the O interstitial at the asymmetric Σ75 (3 -4 0)/(2 -11 10) GB (θ = 52.2°) in CsCl-structured RuAl (site 16 of 127, sorted from most to least stable with an ML potential, 0.75 solute atoms nm⁻²) was studied in RPBE (remark: not checked against measurements), where its segregation energy from its most stable site in bulk RuAl (negative if bound) equals -1.05 eV.